Relaxed structures from a DFT study of randomly placed F atoms on Mo sites in Mo (Im-3m); 12.0 per 100 lattice sites

They can include metastable forms, forms that only their symmetry keeps from distorting, and reference structures, such as a clean host or a free molecule. Many lattices were held, and may come from another functional. Learned potentials proposed many of the starting structures, and made any amorphous part.

A periodic cell (24 F and 176 Mo atoms), relaxed in PBEsol with the lattice free:
200
Lattice="-3.1155 -6.2119 -12.3689 3.1095 -12.4514 6.2 -13.9699 -1.5609 4.6298" pbc="T T T"
Mo -3.185 -6.238 -12.333
Mo -4.708 -7.8 -10.809
Mo -3.13 -6.281 -9.296
Mo -6.267 -9.366 -9.241
Mo -3.135 -9.33 -9.221
Mo -6.264 -6.243 -9.238
F -3.27 -14.005 -7.757
Mo -7.797 -10.873 -7.734
Mo -4.698 -10.896 -7.705
Mo -1.538 -10.794 -7.694
Mo -14.012 -7.794 -7.67
Mo -10.888 -7.78 -7.678
Mo -7.798 -7.774 -7.7
Mo -4.68 -7.811 -7.72
Mo -4.681 -4.697 -7.719
F -1.131 -12.861 -7.297
F -9.406 -10.358 -6.264
Mo -6.193 -15.542 -6.198
Mo -3.125 -15.527 -6.16
Mo -9.324 -12.592 -6.172
Mo -6.235 -12.463 -6.192
Mo -3.167 -12.488 -6.209
Mo -15.554 -9.411 -6.166
Mo -3.116 -9.341 -6.161
Mo -12.437 -6.209 -6.155
Mo -9.366 -6.239 -6.165
Mo -6.262 -6.225 -6.158
Mo -12.481 -9.277 -6.139
Mo -6.246 -9.323 -6.137
Mo -3.163 -6.253 -6.119
Mo -10.909 -14.067 -4.684
Mo -1.547 -14.093 -4.655
Mo -1.596 -17.154 -4.598
Mo -7.772 -17.112 -4.588
Mo -4.656 -17.104 -4.639
Mo -14.002 -14.041 -4.612
Mo -7.777 -14.008 -4.592
Mo -4.692 -13.988 -4.643
Mo -14.012 -10.899 -4.625
Mo -10.946 -10.872 -4.631
Mo -7.74 -10.889 -4.599
Mo -4.669 -10.909 -4.643
Mo -1.597 -10.878 -4.643
Mo -14.019 -7.773 -4.635
Mo -10.909 -7.801 -4.61
Mo -7.829 -7.823 -4.619
Mo -4.67 -7.752 -4.604
Mo -1.658 -7.794 -4.641
Mo -7.809 -4.654 -4.627
Mo -4.66 -4.69 -4.606
Mo -1.567 -4.681 -4.6
F -9.322 -15.472 -4.276
Mo -12.423 -12.437 -3.215
Mo -6.259 -18.66 -3.07
F -12.43 -17.661 -3.111
Mo -6.24 -15.568 -3.061
Mo -3.125 -15.561 -3.077
Mo -0.015 -15.623 -3.076
Mo -12.41 -15.477 -3.126
Mo -3.131 -12.453 -3.068
Mo -9.355 -12.412 -3.075
Mo -6.26 -12.448 -3.103
Mo -3.159 -9.367 -3.1
Mo -12.464 -9.307 -3.068
Mo -9.388 -9.314 -3.088
Mo -0.145 -9.305 -3.066
F -15.525 -8.255 -3.063
Mo -12.449 -6.229 -3.07
Mo -9.358 -6.199 -3.07
Mo -6.272 -6.226 -3.124
Mo -15.532 -6.139 -3.128
Mo -6.215 -3.176 -3.066
Mo -3.126 -3.134 -3.11
Mo -9.344 -18.725 -3.048
Mo -6.246 -9.323 -3.04
F -3.16 -6.307 -1.915
Mo -7.79 -17.1 -1.56
Mo -10.898 -14.027 -1.635
Mo -13.986 -10.936 -1.57
Mo -1.523 -10.885 -1.564
Mo -1.58 -7.819 -1.556
Mo -1.504 -4.811 -1.619
Mo -14.059 -4.675 -1.559
Mo -4.72 -4.707 -1.566
Mo -14.073 -17.326 -1.462
Mo -10.839 -17.137 -1.455
Mo -4.683 -17.124 -1.523
Mo -1.585 -14.057 -1.52
Mo -7.793 -14.004 -1.546
Mo -4.677 -14.003 -1.531
Mo -10.954 -10.894 -1.516
Mo -7.803 -10.879 -1.513
Mo -4.678 -10.897 -1.529
Mo -10.919 -7.762 -1.504
Mo -7.831 -7.776 -1.502
Mo -4.725 -7.784 -1.529
Mo -10.917 -4.654 -1.537
Mo -7.824 -4.676 -1.544
F -0.63 -1.43 -1.52
F -13.877 -8.857 -1.332
F -12.471 -18.81 -1.094
F -0.168 -12.511 -1.119
F -14.111 -14.073 -0.365
Mo -12.522 -12.445 -0.22
Mo -12.41 -15.693 -0.074
Mo -6.321 -6.226 -0.099
Mo -9.328 -15.568 -0.038
Mo -6.223 -15.569 0.028
Mo -3.112 -15.557 0.04
Mo -0.038 -15.589 0.035
Mo -9.381 -12.469 0.03
Mo -3.186 -12.453 0.048
Mo -6.256 -12.446 -0.014
Mo -9.356 -9.339 0.005
Mo -3.133 -9.339 0.001
Mo -0.115 -9.304 -0.009
Mo 0.058 -6.285 -0.025
Mo -12.474 -6.172 -0.021
Mo -9.408 -6.219 0.043
Mo -0.055 -3.21 0.035
Mo -6.241 -3.146 0.015
Mo -3.158 -3.021 0.001
Mo -6.24 -9.304 0.085
F -3.042 -5.195 0.069
Mo -9.328 -3.169 0.102
F -12.515 -9.367 1.172
Mo -10.951 -17.128 1.522
Mo -10.811 -14.046 1.521
Mo -1.6 -13.996 1.501
Mo -10.986 -11.041 1.489
Mo -1.549 -10.848 1.494
Mo -10.991 -7.76 1.518
Mo -1.589 -7.764 1.528
Mo -13.998 -7.722 1.492
Mo -14.055 -4.7 1.535
Mo -4.67 -1.556 1.549
Mo -7.795 -17.095 1.578
Mo -7.808 -14.019 1.558
Mo -4.643 -14.025 1.572
Mo 1.479 -13.982 1.55
F -12.929 -13.822 1.61
Mo -7.8 -10.905 1.578
Mo -4.657 -10.883 1.584
Mo -7.946 -7.857 1.64
Mo -4.588 -7.769 1.647
Mo -10.92 -4.711 1.599
Mo -1.5 -4.746 1.595
Mo -7.881 -4.605 1.599
Mo -7.818 -1.517 1.569
Mo -4.645 -4.625 1.685
F -6.092 -6.267 2.025
Mo 0.08 -12.417 3.009
Mo -6.192 -12.271 2.997
Mo -0.055 -6.203 3.018
Mo -9.369 -15.586 3.08
Mo -9.334 -12.466 3.144
F -2.122 -12.48 3.077
Mo -12.385 -12.415 3.106
Mo -9.272 -9.417 3.127
Mo -3.139 -9.339 3.099
Mo -0.093 -9.343 3.054
Mo -12.439 -6.184 3.088
Mo -12.386 -3.112 3.094
Mo -9.372 -3.087 3.124
Mo -6.248 -3.075 3.112
Mo -12.519 -15.602 3.174
Mo -6.208 -9.276 3.194
F -11.364 -9.159 3.227
Mo -3.092 -6.281 3.185
F -8.035 -6.234 3.235
F -6.179 -14.444 3.286
Mo -10.898 -14.037 4.641
F -11.936 -10.937 4.569
Mo -1.643 -10.884 4.649
Mo 1.454 -10.89 4.644
Mo -7.786 -4.572 4.621
Mo -1.508 -14.048 4.694
Mo -7.911 -10.814 4.68
Mo -4.577 -10.789 4.687
Mo -7.721 -7.792 4.727
Mo -4.697 -7.793 4.707
Mo -10.87 -7.705 4.698
Mo -10.843 -4.663 4.677
Mo -7.88 -14.106 4.754
Mo -4.493 -14.1 4.751
F -6.173 -12.766 5.08
F -9.413 -6.249 5.057
Mo -9.344 -15.558 6.209
Mo -9.37 -12.459 6.226
Mo -3.125 -12.466 6.242
Mo -0.024 -12.455 6.194
Mo -12.386 -12.414 6.21
Mo -12.401 -9.325 6.183
Mo -9.361 -9.321 6.189
Mo -12.448 -6.25 6.229
F -6.319 -10.793 6.341
Mo -10.952 -13.964 7.711
Mo -7.839 -11.01 7.742
Mo -7.839 -13.982 7.777
Mo -10.986 -10.9 7.772

A periodic cell (24 F and 176 Mo atoms), relaxed in PBEsol with the lattice free:
200
Lattice="0.003 -6.2413 -12.408 -12.3637 -6.2797 3.1243 -6.1447 12.5028 -6.2127" pbc="T T T"
F -7.788 4.79 -16.176
Mo -9.21 3.131 -15.577
Mo -6.153 6.231 -15.61
Mo -15.417 -0.066 -15.471
Mo -18.491 -0.027 -15.484
Mo -12.328 -0.019 -15.451
Mo -9.243 -0.002 -15.486
Mo -12.336 3.106 -15.482
Mo -6.153 3.067 -15.504
Mo -6.145 0.021 -15.44
Mo -10.791 -1.586 -13.953
Mo -7.694 -1.585 -13.975
Mo -13.868 1.536 -13.962
Mo -10.728 1.518 -13.968
Mo -7.722 1.535 -13.952
Mo -10.708 4.714 -14.005
Mo -16.969 -1.607 -13.908
Mo -13.873 -1.607 -13.924
Mo -4.599 -1.545 -13.939
Mo -16.956 1.565 -13.942
Mo -4.566 1.623 -13.928
Mo -7.636 4.653 -13.817
F -5.321 6.136 -12.571
F -10.149 3.093 -12.462
Mo -15.41 -6.293 -12.357
Mo -12.257 -6.305 -12.366
Mo -9.171 -6.223 -12.41
Mo -3.12 -6.244 -12.383
Mo -12.321 -3.189 -12.395
Mo -9.246 -3.143 -12.374
Mo -3.079 -3.128 -12.376
Mo -6.139 -3.021 -12.439
Mo -12.323 -0.053 -12.377
Mo -9.213 -0.082 -12.375
Mo -15.425 0.037 -12.427
Mo -6.169 -0.011 -12.378
Mo -3.075 -0.032 -12.355
Mo -15.45 3.092 -12.441
Mo -12.378 3.053 -12.431
Mo -6.224 3.088 -12.382
Mo -9.198 6.276 -12.434
F -6.234 -5.19 -12.341
F -15.53 -2.821 -11.961
Mo -4.714 -7.824 -10.907
Mo -1.537 -4.649 -10.871
Mo -13.903 -1.657 -10.937
Mo -4.635 -1.644 -10.866
Mo -13.906 4.613 -10.874
Mo -10.727 4.607 -10.922
Mo -7.737 4.7 -10.901
Mo -7.699 7.809 -10.895
Mo -13.859 -7.849 -10.799
Mo -10.778 -7.817 -10.805
Mo -7.721 -7.772 -10.793
Mo -13.873 -4.764 -10.812
Mo -4.581 -4.765 -10.752
Mo -10.751 -4.679 -10.806
Mo -7.683 -4.736 -10.761
Mo -10.799 -1.654 -10.803
Mo -16.909 -1.65 -10.802
Mo -7.771 -1.604 -10.848
Mo -1.541 -1.553 -10.834
Mo -16.998 1.528 -10.829
Mo -13.877 1.52 -10.822
Mo -10.827 1.464 -10.769
Mo -4.577 1.482 -10.831
Mo -7.744 1.559 -10.829
Mo -4.775 4.614 -10.808
Mo -15.286 0.016 -9.356
Mo -12.378 6.03 -9.391
Mo -9.197 6.177 -9.365
Mo -12.323 -9.403 -9.27
Mo -12.343 -6.269 -9.287
Mo -9.272 -6.298 -9.265
Mo -6.147 -6.329 -9.252
Mo -3.125 -6.256 -9.317
Mo -3.049 -3.279 -9.255
Mo -12.282 -3.189 -9.314
Mo -12.335 -0.048 -9.277
Mo -9.282 -0.027 -9.286
Mo -2.959 -0.026 -9.267
Mo -6.241 0.162 -9.328
Mo -15.422 3.067 -9.284
Mo -12.322 3.1 -9.319
Mo -6.191 3.162 -9.298
Mo -6.179 6.245 -9.29
Mo -6.203 9.335 -9.285
Mo -15.437 -3.32 -9.154
F -7.898 -3.222 -9.226
Mo -9.255 3.113 -9.247
Mo -3.102 3.067 -9.206
F -5.857 -1.922 -9.083
F -10.749 5.812 -8.042
Mo -7.738 -7.907 -7.754
Mo -1.484 -4.749 -7.797
F -14.916 -1.43 -7.812
Mo -7.811 -1.45 -7.788
Mo -4.596 1.699 -7.76
Mo -10.836 -7.858 -7.728
Mo -7.72 -4.806 -7.704
Mo -10.782 -4.727 -7.727
F -13.798 -3.434 -7.721
F -2.738 -1.769 -7.741
Mo -10.767 -1.633 -7.731
F -4.534 -0.394 -7.745
Mo -16.994 1.524 -7.715
Mo -13.873 1.534 -7.722
Mo -10.785 1.488 -7.71
Mo -7.711 1.552 -7.706
F -12.639 4.505 -7.728
Mo -16.949 4.564 -7.746
Mo -7.723 4.666 -7.73
Mo -4.593 4.711 -7.737
Mo -7.719 7.807 -7.739
Mo -4.606 7.802 -7.732
Mo -10.733 7.937 -7.685
F -4.606 -3.379 -7.623
F -6.072 -1.356 -6.303
Mo -6.148 3.117 -6.255
Mo -12.385 -9.408 -6.166
Mo -6.181 -6.351 -6.214
Mo -12.361 -6.274 -6.184
Mo -9.242 -6.271 -6.178
Mo -6.104 -3.432 -6.163
Mo -12.321 -3.185 -6.173
Mo -9.306 -3.123 -6.181
Mo -0.049 -3.14 -6.193
Mo -12.322 -0.082 -6.178
Mo -15.377 -0.048 -6.153
Mo -9.192 -0.003 -6.203
Mo -15.457 3.039 -6.183
Mo -9.27 3.142 -6.168
Mo -15.4 6.086 -6.197
Mo -6.188 6.252 -6.179
Mo -9.217 9.448 -6.195
Mo -6.163 9.38 -6.162
Mo -3.042 -3.195 -6.11
Mo -3.114 -0.021 -6.082
Mo -12.406 3.014 -6.12
Mo -3.04 3.111 -6.146
F -10.195 6.591 -6.083
Mo -12.39 6.242 -5.999
F -10.902 4.452 -5.943
F -7.58 -2.645 -4.931
Mo -4.58 1.49 -4.67
Mo -7.79 1.571 -4.658
Mo -7.732 7.752 -4.686
Mo -10.875 -7.876 -4.625
Mo -7.653 -4.784 -4.608
Mo -4.677 -4.762 -4.59
Mo -13.859 -4.73 -4.624
Mo -10.8 -4.727 -4.631
Mo -13.841 -1.614 -4.581
Mo -10.788 -1.619 -4.642
Mo -1.561 -1.579 -4.618
Mo -4.664 -1.53 -4.612
Mo -13.886 1.493 -4.626
Mo -10.826 1.519 -4.619
Mo -16.988 4.606 -4.615
Mo -13.91 4.604 -4.584
Mo -7.684 4.718 -4.578
Mo -4.572 4.71 -4.603
Mo -13.838 7.673 -4.618
Mo -4.642 7.825 -4.609
Mo -10.744 7.869 -4.572
F -6.221 3.155 -4.063
Mo -9.272 -6.381 -3.067
Mo -12.378 -6.313 -3.065
Mo -3.176 -3.145 -3.065
F -9.215 -1.949 -3.052
Mo -6.146 0.011 -3.064
Mo -3.092 -0.02 -3.064
Mo -9.218 0.126 -3.133
Mo -12.324 3.093 -3.081
Mo -3.048 3.097 -3.06
Mo -9.276 3.176 -3.076
Mo -12.275 -3.155 -3.049
Mo -15.442 -0.043 -3.032
Mo -12.334 -0.038 -3.044
Mo -15.425 3.053 -3.026
F -7.438 -3.57 -2.852
Mo -10.808 -4.943 -1.558
Mo -4.731 -1.541 -1.553
Mo -7.775 -1.33 -1.597
Mo -4.585 1.527 -1.587
Mo -7.69 1.57 -1.617
Mo -13.878 -4.743 -1.519
Mo -13.852 -1.581 -1.502
Mo -1.563 -1.57 -1.5
Mo -13.863 1.522 -1.502
Mo -10.778 1.518 -1.537
Mo -1.517 1.549 -1.533
Mo -7.714 -5.041 -1.411
F -10.757 -2.852 -1.443
F -8.301 -3.159 -0.676
Mo -12.331 -6.289 0.05
Mo -12.348 -3.142 0.02
Mo -6.157 -3.059 -0.023
F -9.258 -3.19 1.539
Mo -10.794 -4.79 1.612

A periodic cell (24 F and 176 Mo atoms), relaxed in PBEsol with the lattice free:
200
Lattice="0.0041 12.4733 6.1852 -0.0177 6.2516 -12.4003 -15.5363 0.0046 -0.0197" pbc="T T T"
F -13.51 6.317 -12.366
Mo -3.117 6.26 -12.376
Mo -10.769 7.753 -11.052
Mo -1.567 7.83 -10.855
Mo -4.695 7.853 -10.943
F -8.011 8.911 -10.801
F -12.846 7.799 -10.666
Mo -6.226 6.101 -9.384
F -6.281 8.19 -9.377
Mo -9.335 6.23 -9.315
Mo -3.126 6.279 -9.313
Mo -0.024 6.261 -9.308
Mo -15.548 9.389 -9.336
Mo -3.079 12.525 -9.274
Mo -0.054 12.458 -9.312
Mo -12.556 6.134 -9.18
Mo -9.395 9.406 -9.234
Mo -3.104 9.429 -9.236
Mo -12.513 9.513 -9.231
F -11.089 7.735 -8.853
F -5.084 9.899 -8.264
F -9.735 12.695 -8.038
Mo -11.159 14.199 -7.969
F -7.511 12.909 -7.912
Mo -7.779 4.635 -7.794
Mo -4.664 4.706 -7.768
Mo -1.564 4.717 -7.756
Mo -1.54 7.835 -7.791
Mo -7.809 10.752 -7.753
Mo -10.924 10.901 -7.797
Mo -14.004 10.966 -7.756
Mo -14.099 14.116 -7.815
Mo -14.003 4.677 -7.75
Mo -10.865 4.657 -7.75
Mo -14.059 7.835 -7.725
Mo -7.795 7.757 -7.737
Mo -4.615 7.806 -7.736
Mo -1.544 10.958 -7.733
Mo -4.54 13.955 -7.704
F -1.684 15.291 -7.667
F -4.087 15.973 -7.361
Mo -12.406 9.322 -6.279
Mo -9.282 9.306 -6.264
Mo -6.157 12.514 -6.291
Mo -15.497 12.578 -6.27
Mo -6.191 3.129 -6.202
Mo -12.428 6.229 -6.229
Mo -9.319 6.232 -6.246
Mo -3.065 6.236 -6.187
Mo -6.195 6.262 -6.236
Mo -0.045 6.297 -6.204
Mo -3.006 9.335 -6.152
Mo -15.527 9.395 -6.198
Mo -6.127 9.416 -6.247
Mo -3.124 12.456 -6.23
Mo -12.527 15.602 -6.24
Mo -9.309 15.645 -6.214
Mo -6.197 15.605 -6.231
Mo -0.065 15.653 -6.179
Mo -9.184 12.307 -6.016
F -10.649 13.864 -5.934
F -15.505 3.26 -5.289
F -12.296 12.234 -5.179
Mo -10.835 4.659 -4.676
Mo -7.73 4.674 -4.695
Mo -1.513 4.673 -4.702
Mo -13.905 4.752 -4.74
Mo -14.005 7.838 -4.672
Mo -10.878 7.778 -4.717
Mo -7.77 7.784 -4.683
Mo -4.758 7.763 -4.659
F -2.609 7.754 -4.657
Mo -10.785 10.831 -4.734
Mo -13.952 10.943 -4.721
Mo -4.615 10.934 -4.731
Mo -1.481 10.987 -4.669
Mo -7.683 14.045 -4.682
Mo -4.611 14.036 -4.682
Mo -1.5 14.081 -4.69
Mo -10.846 17.146 -4.685
Mo -7.786 17.131 -4.669
Mo -4.677 17.123 -4.657
Mo -14.006 17.188 -4.651
Mo -1.578 17.192 -4.702
Mo -4.598 4.688 -4.643
Mo -7.709 10.871 -4.637
F -12.878 14.293 -4.627
Mo -15.529 12.525 -3.161
Mo -6.151 12.476 -3.152
F -10.901 14.006 -3.184
Mo -3.096 15.63 -3.157
Mo -15.479 3.111 -3.076
Mo -12.404 3.128 -3.133
Mo -9.293 3.105 -3.101
Mo -6.182 3.075 -3.124
Mo -3.033 3.239 -3.131
Mo -12.411 6.241 -3.136
Mo -9.311 6.211 -3.118
Mo -6.215 6.203 -3.142
Mo -15.535 6.259 -3.125
Mo -12.414 9.338 -3.123
Mo -9.313 9.326 -3.137
Mo -6.192 9.33 -3.149
Mo -0.006 9.354 -3.121
Mo -3.047 9.544 -3.13
Mo -9.258 12.465 -3.093
Mo -3.073 12.566 -3.126
Mo -15.531 15.614 -3.127
Mo -9.347 15.58 -3.129
Mo -6.207 15.556 -3.133
Mo -12.512 15.671 -3.144
Mo -12.517 12.461 -3.047
F -3.33 7.628 -2.365
Mo -4.587 10.995 -1.652
Mo -13.945 1.612 -1.579
Mo -10.865 1.571 -1.593
Mo -1.524 1.613 -1.572
Mo -7.731 4.647 -1.59
Mo -4.682 4.578 -1.622
Mo -13.976 4.712 -1.577
Mo -10.862 4.671 -1.56
Mo -1.558 4.71 -1.581
Mo -13.959 7.821 -1.587
Mo -10.858 7.797 -1.581
Mo -7.766 7.789 -1.588
Mo -1.43 7.779 -1.595
Mo -13.968 10.934 -1.631
Mo -10.878 10.946 -1.592
Mo -7.746 10.92 -1.572
Mo -1.555 10.968 -1.596
Mo -7.757 14.012 -1.578
Mo -1.527 14.105 -1.569
Mo -7.741 1.497 -1.546
Mo -4.601 1.712 -1.48
Mo -13.981 14.024 -1.54
Mo -4.648 14.075 -1.547
F -4.639 7.519 -0.491
F -4.03 9.596 -0.168
Mo -6.299 6.216 -0.133
Mo -6.187 12.52 -0.06
Mo -9.305 15.548 -0.052
Mo -12.38 15.569 -0.083
Mo -9.309 0.017 -0.007
Mo -0.094 0.074 -0.006
Mo -9.283 3.062 -0.03
Mo -3.064 3.11 -0.034
Mo -15.503 3.164 -0.014
Mo -12.388 3.171 -0.037
Mo -3.081 6.161 0.002
Mo -12.418 6.273 -0.023
Mo -0.004 6.274 -0.02
Mo -12.434 9.363 -0.018
Mo -9.327 9.353 -0.036
Mo -6.269 9.356 -0.038
Mo -0.03 9.406 -0.032
Mo -15.535 12.48 -0.041
Mo -12.415 12.482 -0.033
Mo -9.318 12.474 -0.03
Mo -3.066 12.527 -0.024
Mo -3.123 15.589 -0.047
Mo -9.305 6.195 0.052
F -5.96 3.291 1.077
Mo -14.007 4.731 1.533
Mo -7.699 4.747 1.469
Mo -4.551 4.713 1.474
Mo -10.869 7.809 1.527
Mo -7.755 7.846 1.54
Mo -1.616 7.823 1.492
Mo -14.02 7.884 1.479
Mo -4.576 10.818 1.475
Mo -10.846 10.929 1.509
Mo -1.584 10.888 1.525
Mo -13.991 10.953 1.52
Mo -7.735 10.967 1.501
Mo -13.927 14.037 1.467
Mo -10.839 14.031 1.47
Mo -7.76 14.039 1.488
Mo -1.606 13.991 1.521
Mo -10.858 4.71 1.557
Mo -1.528 4.68 1.555
Mo -4.625 7.746 1.64
F -5.034 13.553 2.676
F -6.043 11.323 2.944
Mo -12.501 6.31 3.036
Mo -6.062 6.265 3.016
Mo -6.236 9.155 3.032
Mo -3.073 9.419 2.995
Mo -12.393 12.514 3.05
Mo -3.076 12.595 2.963
Mo -9.361 9.402 3.06
Mo -12.5 9.47 3.053
Mo -15.526 12.467 3.057
Mo -9.286 12.494 3.112
F -0.031 8.344 3.165
Mo -1.472 11.089 4.62
Mo -7.797 10.818 4.677
Mo -10.898 10.944 4.653
Mo -13.932 10.954 4.672
F -4.711 12.034 4.746
Mo -6.284 12.41 6.139
